Simulation summary

r²SCAN on r²SCAN+rVV10 geometries gives an O atom (in C3H8AlO2; bonded to H and Al; accepting an H bond from O) of the adsorbed product of the step O-AlMe(OiPr)* + H2O → O-Al(OH)(OiPr)* + CH4 (earlier: AlMe2(OiPr) monomer binds at O-H and loses Me as CH4) on hydroxylated hexagonal La2O3(0001) surface at a coverage of 10.0 OH nm⁻² (coverage 0.83 per nm²) (remark: one of several forms of this termination; the surface is metastable, as it has a lower form; the product may have lower forms) an O Bader charge (ground state) of -1.44 e.
harmonic transition-state theory on optB88-vdW//rev-vdW-DF2 gives *SiF2CH3 → *SiFCH3 + *F on the Co/Si-terminated CoSi2(110) facet (remark: the same calculation in rev-vdW-DF2 missed its lab check on barriers) a decadic logarithm of the forward rate coefficient in s⁻¹ at 200 °C of 8.2, a decadic logarithm of the forward rate coefficient in s⁻¹ at 300 °C of 9.0, a decadic logarithm of the forward rate coefficient in s⁻¹ at 400 °C of 9.6 and a log10 of the backward rate constant in site⁻¹ s⁻¹ at 300 °C and unit coverages of 11.2.
DFT-r2SCAN predicts that an In atom (bonded to 5 O; 3.66 Å from the defect) at an O vacancy (charge +2; the missing O was bonded to 1 Ga and 2 Zn; nearest metals Zn at 2.1 Å, Ga at 2.1 Å, Zn at 2.9 Å, In at 2.9 Å and Ga at 3.1 Å) in amorphous InGaZnO4 (cooled at 3 K/ps) (remark: such values missed their lab check, which had only other elements; a learned potential made the glass; includes a lasting rearrangement of the glass) has a C_Q(¹¹⁵In) of 263 MHz and a quadrupole asymmetry parameter η of 0.75.
r²SCAN ΔSCF predicts that a Zn atom (neighbours O at 2.02, 2.06, 2.08 and 2.18 Å; H at 1.69 Å; nearest metal In at 3.21 Å; 1.69 Å from the defect) at an O vacancy holding one H (charge -1; as H on metal; the missing O was bonded to 1 In, 1 Ga and 1 Zn; nearest metals In at 1.8 Å, Zn at 2.1 Å, Ga at 2.3 Å, In at 3.2 Å and In at 3.3 Å) in amorphous InGaZnO_x (In/Ga/Zn molar ratio 2/3/1) (remark: not checked against measurements; a learned potential made the glass; it may ionize in a larger cell; metals trap two of the electrons, and in HSE06 such forms are almost never as stable as charge +1; includes a lasting rearrangement of the glass; without the cell's charged background, about 0.2 eV higher per unit of positive charge) has an EB(Zn 2p) − ⟨EB(Zn 2p, defect-free film)⟩ of -0.47 eV.
PBEsol ΔSCF on r²SCAN geometries gives a H–Te defect pair (H_i–Te_As) in GaAs (charge 0, atom: Ga with 1 H at 1.62 Å and 3 As at 2.43 Å, 1.6 Å from the defect) (remark: such values missed their lab check, which had only other elements; one k-point can split like atoms by about 0.3 eV) a Ga 2p binding energy shift with respect to the pristine bulk of -0.43 eV.
r²SCAN+rVV10//rev-vdW-DF2 gives SiH3Cl adsorbed on Sc/Si-terminated ScSi(010) (axes c < a < b) (remark: the same calculation in rev-vdW-DF2 missed its lab check; some starts fell apart, so it may be short-lived) an adsorption energy, with more negative values meaning stronger binding of -1.30 eV and an E_form (ref. SiH4(g), HCl(g), H2(g)) of -2.09 eV.
r²SCAN+rVV10 gives a single Ti adatom on hydroxylated monoclinic HfO2(-111), with 2.3 terminal OH and 2.3 bridging OH per nm² (including any reaction with the surface) (remark: this method missed its lab check; may include a change of the surface itself; it reacts with the surface, and a lower structure may well be missing) a single-atom adsorption strength relative to the gas-phase atom (higher = more strongly bound) of 2.55 eV.
DFT-r2SCAN gives a vacancy–As defect pair (VN–AsN) in GaN (net spin 0 μB at charge +3 and 1 μB at charge +2, in a metastable form at charge +2) (remark: one charge is never the lowest (negative U); one charge would lose its carrier to a band) a total mass-weighted distortion ΔQ (+3/+2) of 4.21 amu^½ Å and a peak atomic displacement for the +3/+2 charge-state pair of 0.29 Å.
r²SCAN + one-dimensional multiphonon theory with HSE06 coupling predicts that a F–C defect pair (FO–CSi) in alpha-quartz SiO2 in P3_221 (net spin 1 μB at charge 0 and 0 μB at charge -1, in a metastable form at charge -1) (remark: it has rearranged away from the named sites; such values missed their lab check badly, and real capture can be far faster) has an electron capture cross-section σn at 300 K via direct multiphonon emission, defect charge q = 0 before capture of 4.3e-15 cm².
r²SCAN on HSE06 geometries predicts that a Hg-on-Mg substitution (HgMg) in MgO (charge +1, spin 1/2, about D4h symmetry, nucleus: Mg with 6 O at 1.99 to 2.12 Å, 4.28 Å from the atom with the most spin, mean of 2 alike) (remark: the isotropic part lacks core polarization) has a ²⁵Mg Fermi contact term a_iso of 0.46 MHz and an anisotropic ²⁵Mg hyperfine coupling constant b (A∥ = a + 2b) of 0.02 MHz.
DFT-HSE06 gives a Sn–C defect pair (SnIn–CO) in bixbyite In2O3 in Ia-3 (charge 0, spin 1/2, on the In site with 6 O at a mean 2.18 Å, about C1 symmetry, nucleus: O with 4 In at 2.16 to 2.21 Å, 2.91 Å from the atom with the most spin) an oxygen-17 hyperfine interaction tensor eigenvalue closest to zero of -14.8 MHz, a ¹⁷O principal hyperfine coupling constant (middle by magnitude) of -15.1 MHz, a largest-magnitude principal value of the ¹⁷O hyperfine tensor of -35.5 MHz and a core contribution to the ¹⁷O Fermi contact term of 5.48 MHz.
r²SCAN+rVV10 predicts that the reaction O(surface) + 2 HBr(g) → 2 Br(surface) + H2O(g) on initially bare rutile-phase GeO2(110) with O replaced by Br (2 Br per O) at an areal density of 3.7 O nm⁻² (1.07 nm² cell) (remark: not checked against measurements; a rebuilt layer, which a real surface needn't reach; sensitive to the slab's thickness; this coverage is unstable against its neighbours, or a lower structure was missed) has an integral reaction energy at this coverage, averaged from zero coverage of -0.66 eV and a mean ΔE_rxn from 2.8 nm⁻² up to this coverage of 0.66 eV.
DFT-r2SCAN gives P42/nmc tetragonal Hf0.75Zr0.25O2, Gd on 12.5% of cation sites, compensating O vacancies on 3.12% of O sites (stress-free, one quasi-random Hf21Zr7Gd4O62 cell) (remark: not checked against measurements; the tetragonal cell is distorted, and is tetragonal only on average; the cell is held, and may deform if free; nearer to cubic than to tetragonal) a one third of the trace of the optical dielectric tensor of 4.69.
RPBE ΔSCF on r²SCAN+rVV10 geometries predicts that a surface Ni atom (bonded to 4 Si, and to I and Ti of the adsorbate; 0.2 Å above the adsorbate-free surface's top heavy atom) beside intact adsorbed TiI4 on bare (010) surface of NiSi (space group Pnma, b < a and b < c) (coverage 0.89 per nm²) (remark: its lab check passed, but had no case like this; the thin slab distorts; the surface is metastable, as it has a lower form; partly dissociated, with a bond stretched by over 18%; at best metastable, as a reacted form is lower) has a nickel 2p3/2 core-electron binding energy shift (ΔCEBE) from the same level in the substrate of -0.61 eV.
LAK ΔSCF on r²SCAN geometries predicts that an O atom (neighbours Zn at 1.87 Å (which has 4 O), Zn at 1.90 Å (4 O), Zn at 1.93 Å (4 O); 2.41 Å from the defect) at an O vacancy holding one H (charge +1; as H on metal; the missing O was bonded to 1 Ga and 3 Zn; nearest metals Zn at 1.7 Å, Zn at 2.1 Å, Ga at 2.7 Å, Zn at 2.7 Å and Ga at 3.5 Å) in amorphous InGaZnO_x (In/Ga/Zn molar ratio 1/3/6) (remark: not checked against measurements; a learned potential made the glass; without the cell's charged background, about 0.2 eV higher per unit of positive charge) has an EB(O 1s) − ⟨EB(O 1s, defect-free film)⟩ of -0.24 eV.
harmonic transition-state theory on RPBE//rev-vdW-DF2 predicts that the reaction Ru(EtCp)2* → Ru(cyclo[C(CH2CH3)CCHCHCH])(EtCp)* + H* on Ru(10-15) precovered with 1.2 (EtCp) per nm² (1.69 nm² cell) (remark: may be too fast, as any rise to the separated fragments isn't counted) has a log10 of the unblocked reaction probability per gas-surface encounter at 300 °C (no blocking by the layer) of -13.4.
HSE06-D3(BJ)//r²SCAN+rVV10 predicts that the reaction Pd(hfac)* + Cl* → Pd vacancy + PdCl(hfac)(g) at a top Pd atom (originally bonded to 4 Cl) on α-PdCl2(110) (1.55 nm² cell) (remark: not checked against measurements) has a ΔE_des of the etch product of 3.74 eV.
r²SCAN ΔSCF on r²SCAN+rVV10 geometries predicts that an O atom (bonded to H and C; donating an H bond to O) of intact adsorbed tBuCOOH on ZrO2(-111) (monoclinic, hydroxylated, bridging OH at 4.5 nm⁻²) (coverage 0.75 per nm²) (remark: its lab check passed, but had no case like this; at best metastable, as a reacted form is lower) has an O 1s core-level binding energy (CLBE, from the surface's pre-adsorption vacuum level, aligned to one measured peak) of 538.15 eV, an oxygen 1s core-electron binding energy shift (ΔCEBE) from the same level in the substrate of 3.49 eV, an O 1s CLS in the initial-state approximation, relative to the substrate peak of 1.94 eV and a final-state contribution to the O 1s core-level shift relative to the substrate peak of 1.55 eV.
r²SCAN on HSE06 geometries gives a Zr–Ge defect pair (ZrAl–GeAl) in α-Al2O3 in R-3c (charge +1, spin 1/2, about C3 symmetry, nucleus: Zr with 6 O at 2.04 to 2.08 Å, part of the defect, 2.74 Å from the atom with the most spin) (remark: this charge is never the stable one; the isotropic part is numerically unsure by about 3 MHz; the isotropic part lacks core polarization; in a test radical the isotropic part was over 25% off the all-electron value) a ⁹¹Zr Fermi contact term A_iso of 13.0 MHz.
r²SCAN + harmonic transition-state theory gives Si dangling bond back-bonded to two Si and one O near the HfSiO4/Si(001) interface (0.7 Å into the Si from interface 1, the upper (001) face of Si against HfSiO4, total charge 0, reaction: Si-H + H′2 → Si-H′ + HH′) (remark: one path at one site in one model; the products have a lower arrangement; only H's modes are counted; no tunnelling; the same calculation in HSE06 missed its lab check) a kinetic isotope effect on the reverse rate constant, kH/kD, at 125 °C of 2.5 and a kinetic isotope effect on the reverse rate constant, kH/kD, at 400 °C of 2.1.
HSE06 on r²SCAN geometries gives a Zn atom (bonded to 4 O at 1.89 to 1.99 Å) in amorphous Ga-Zn oxide (Ga:Zn = 1:5) (defect-free, quenched sample 4) (remark: such values missed their lab check; a learned potential made the glass; the sign means little, as η is near 1) a ⁶⁷Zn quadrupolar coupling constant C_Q of -17.8 MHz.
optB88-vdW on rev-vdW-DF2 geometries gives an ordered monolayer of the thiol C10H5F17S (R-SH → RS* + ½ H2, R = 1H,1H,2H,2H-perfluorodecyl) on clean Pt(111) (remark: this kind of calculation missed its lab check) a surface density that minimises the energy per adsorbed molecule (2.5, 3 and 3.75 compared) of 2.50 molecules/nm².
DFT-HSE06 gives a Sb-on-Ga substitution (SbGa) in monoclinic Ga2O3 (on the Ga site with 6 O neighbours at a mean 2.00 Å, net spin 1 μB at charge +1 and 0 μB at charge 0) (remark: one charge is never the lowest (negative U)) an E(+/0) - E_VBM of 3.33 eV and a donor ionization energy (+/0) of 0.88 eV.
HSE06 ΔSCF on r²SCAN geometries predicts that the O atom (of those within 4 Å) whose 1s level changes most at an O vacancy (charge +2) in amorphous InGaZnO_x (In/Ga/Zn molar ratio 1/2/1) (remark: not checked against measurements; a learned potential made the glass; without the cell's charged background, about 0.2 eV higher per unit of positive charge; some sites aren't minima in HSE06; some sites include a lasting rearrangement of the glass) has an O 1s core-level binding energy shift relative to the O average in the defect-free film, averaged over the 3 sites bonded to 2 In and 1 Ga of -0.21 eV, an O 1s core-level binding energy shift relative to the O average in the defect-free film, averaged over the 3 sites bonded to 1 In and 2 Ga of 0.43 eV and an average O 1s chemical shift for oxygen bonded to 1 In, 2 Ga and 1 Zn (4 sites, relative to the mean oxygen binding energy in the defect-free film) of 0.92 eV.
DFT-PBEsol predicts that the band of the bend of SH bonded to Ge (the lower in wavenumber of 2 such; one mode per cell) at the reacting site before the step S-H* + HfCl4 → S-HfCl3* + HCl on SH/H-terminated Ge(100)-(2×1) (one of each per dimer, all SH on the same side of the dimer row) (1.3 nm² cell) (remark: not checked against measurements) has a surface-normal component of the infrared intensity per cell of 0.0 km/mol.
LC-ωPBE-D3(BJ)/SMD//B3LYP-D4 predicts that the cleavage of the W–O bond by HCl in water for the WO2(OH)-OWO2OH cluster model of WO3 (3 further explicit waters, etchant at 1 mol/L, its parts already together, a path on which the metal first binds the new group) (remark: this method missed its lab check; the change with temperature is unreliable; the metal has fewer neighbors than in many solids, so may react far more easily than its film; the metal may hold too few waters; ωB97M-V's barriers on metals are below measured ones; forms with a further bridge, which can be much lower, were left out) has a log₁₀(k_TST/s⁻¹) per bond (80 °C, [preassociated etchant] = 1 M) of 5.9.
HSE06 (partly with r²SCAN force constants) + T-matrix and Boltzmann transport predicts that a F-on-Se substitution (FSe) in ZnSe (charge +1, F relaxed off the site, no free-carrier scattering, 1e20 defects/cm³) (remark: the same calculation in r2SCAN missed its lab check on dopants that give free carriers; the defect's scattering is probably a little low) has a lattice thermal conductivity at 300 K with a boundary scattering length of 20 nm of 3.01 W/(m·K), a lattice thermal conductivity at 300 K with a boundary scattering length of 100 nm of 4.76 W/(m·K) and a lattice thermal conductivity at 300 K with a boundary scattering length of 1000 nm of 6.77 W/(m·K).
HSE06 on r²SCAN geometries predicts that 30° Shockley partial dislocation with an Ru interstitial in Si in Fd-3m (Burgers vector 1/6⟨112⟩, line along ⟨110⟩, glide plane (111), core structure: glide set, with its core atoms paired along the line, one defect per 15.4 Å of line) (remark: the same calculation in r2SCAN missed its lab check) has a segregation energy to the dislocation for charge state 0, sign chosen so that positive means attraction of 0.41 eV and a segregation energy to the dislocation for charge state -1, sign chosen so that positive means attraction of 0.69 eV.
LAK on r²SCAN geometries predicts that an In atom (bonded to 5 O; 3.08 Å from the defect) at interstitial H (charge -1; as a hydroxyl; nearest metals Zn at 2.4 Å, Zn at 2.5 Å, Zn at 2.8 Å, Zn at 2.8 Å and Zn at 2.8 Å) in amorphous In-Zn oxide (In:Zn = 1:1) (remark: such values missed their lab check, which had only other elements; a learned potential made the glass; it may ionize in a larger cell; metals trap two of the electrons, and in HSE06 such forms are almost never as stable as charge +1) has a C_Q(¹¹⁵In) of -174 MHz.
DFT (LDA) gives oxygen-deficient monoclinic HfO2 (P21/c) with La at a cation fraction of 12.5%, compensating vacancies at 3.12% of the oxygen positions and plane-by-plane dopant filling of contiguous cation planes normal to the polar cell's b axis (stress-free, Hf28La4O62 cell) (remark: not checked against measurements) an E − E_Pca2_1 of -14.4 meV per formula unit.
ωB97M-V/SMD//B3LYP-D4 with 12 explicit outer waters predicts that the reaction [Ti(NH3)(H2O)5]³⁺ ⇌ [Ti(NH3)(OH)(H2O)4]²⁺ + H⁺ in aqueous solution (remark: this method missed its lab check; the method's mean absolute error on like measurements is 1.6 log units) has a pKa (25 °C) of -0.8 and a ΔrG⦵(25 °C) of -4.8 kJ mol⁻¹.
DFT-r2SCAN gives N on an interstitial site of the Al-terminated θ-CuAl2(001) / Ta-terminated WC-type TaN(0001) coincidence interface (most stable site, one solute atom per 1.08 nm², matched at 3:15 surface cells, rotated by 15°, TaN strained by 0.1% and -3.7%) (remark: an idealized interface, with no sites tried inside the TaN) a solute-to-nearest-Al distance for the N solute of 1.86 Å, a Bader partial charge of the N impurity atom of -2.54 e and a N solute Voronoi volume of 11.1 Å^3.